Calculated properties

PBE run on LiTiO₂ (space group P4/mmm), (110) surface, 8.4 Å film finished: density of states within about 0.2 eV of the Fermi level = 0.271 states/eV per atom
PBEsol run on ZrNi4As2 (space group P42/mnm), (001) surface, 3.7 Å film finished: density of states within about 0.2 eV of the Fermi level = 1.013 states/eV per atom
PBEsol run on MnP-type NiGe, (100) surface, 10.6 Å film finished: density of states within about 0.2 eV of the Fermi level = 0.441 states/eV per atom
LDA run on bcc Ta, (111) surface, 10.4 Å film finished: density of states within about 0.2 eV of the Fermi level = 1.098 states/eV per atom
PBEsol run on BaSi, (100) film, about 7 Å thick finished: density of states within about 0.2 eV of the Fermi level = 0.829 states/eV per atom
optB88-vdW run on NbSe₂ (space group R3̄m), 2D form, 2 layers finished: density of states within about 0.2 eV of the Fermi level = 0.694 states/eV per atom
PBEsol run on Pd, (111) film, about 11 Å thick, with Co for the outermost Pd finished: density of states within about 0.2 eV of the Fermi level = 1.251 states/eV per atom, spin polarisation near the Fermi level = -68.75 %, largest spin moment on one atom = 2.034 μB
PBEsol run on ordered Sn₀.₂₅Si₀.₂₅Ge₀.₅ (space group P3m1) finished: density of states within about 0.2 eV of the Fermi level = 0.061 states/eV per atom